Simulation summary

When an acac adlayer on Al/Ru-terminated RuAl(110) (1.77 nm² cell, acac: acetylacetonate) is calculated with r2SCAN+rVV10//rev-vdW-DF2 (remark: not checked against measurements; the slab's lower magnetic state isn't used), the E_f/adsorbate (mean) at 0.6 per nm², gas references CH4, H2O and H2 is 3.84 eV, the E_f/adsorbate (mean) at 1.1 per nm², gas references CH4, H2O and H2 is 3.74 eV, the E_f/adsorbate (mean) at 1.7 per nm², gas references CH4, H2O and H2 is 3.85 eV, the E_f/adsorbate (mean) at 2.3 per nm², gas references CH4, H2O and H2 is 3.85 eV, the E_f/adsorbate (mean) at 2.8 per nm², gas references CH4, H2O and H2 is 4.02 eV and the E_f/adsorbate (mean) at 3.4 per nm², gas references CH4, H2O and H2 is 4.38 eV. When an adlayer of OH on Al-terminated D023-ZrAl3(110) (A = 1.47 nm²) is calculated with r2SCAN+rVV10//rev-vdW-DF2 (remark: not checked against measurements; the surface itself rearranges; at best metastable in rev-vdW-DF2; lies above a mixture of thinner and denser layers in rev-vdW-DF2; may be far too high, as forms that rebuild the surface were set aside), the average formation energy per adsorbed species at 18.4 per square nanometre, relative to H2O and H2 in the gas phase is -1.39 eV. When a layer of adsorbed NH2 on aluminum-terminated NiAl (100) (A = 1.0 nm²) is calculated with RPBE//rev-vdW-DF2 (remark: not checked against measurements), the average formation energy per adsorbed species at 1.0 per square nanometre, relative to NH3 and H2 in the gas phase is -1.36 eV, the average formation energy per adsorbed species at 4.0 per square nanometre, relative to NH3 and H2 in the gas phase is -1.14 eV, the average formation energy per adsorbed species at 6.0 per square nanometre, relative to NH3 and H2 in the gas phase is -0.98 eV, the average formation energy per adsorbed species at 8.0 per square nanometre, relative to NH3 and H2 in the gas phase is -0.84 eV, the average formation energy per adsorbed species at 10.0 per square nanometre, relative to NH3 and H2 in the gas phase is -0.68 eV and the average formation energy per adsorbed species at 12.1 per square nanometre, relative to NH3 and H2 in the gas phase is -0.54 eV. When atomic B adlayer on Rh(100) (A = 1.16 nm²) is calculated with RPBE//rev-vdW-DF2 (remark: the surface itself rearranges; lies above a mixture of thinner and denser layers in rev-vdW-DF2), the average formation energy per adsorbed species at 10.3 per square nanometre, relative to BH3 and H2 in the gas phase is -1.67 eV. When CHC/θ-CuAl2(101) (Al/Cu-terminated) (A = 1.41 nm²) is calculated with r2SCAN+rVV10//rev-vdW-DF2 (remark: not checked against measurements; the surface itself rearranges; lies above a mixture of thinner and denser layers in rev-vdW-DF2), the average formation energy per adsorbed species at 7.1 per square nanometre, relative to CH4 and H2 in the gas phase is 3.76 eV and the average formation energy per adsorbed species at 9.9 per square nanometre, relative to CH4 and H2 in the gas phase is 4.00 eV.